First-principles data

Si DB backed by three O atoms near the Si<sub>0.75</sub>Ge<sub>0.25</sub>(110)/SiO<sub>2</sub> interface, Si<sub>0.75</sub>Ge<sub>0.25</sub> strained to Si, 4.3 Å into the amorphous SiO2 from interface 2, total charge 0, reaction: Si-H + NH3 → Si-NH2 + H2; RPBE (remark: one path at one site in one model; an end point may not be fully relaxed; may include a change elsewhere in the stack; the path dips below its end; not checked against measurements); energy of the final state relative to the neutral passivated site alone and NH3 in the gas 0.92 eV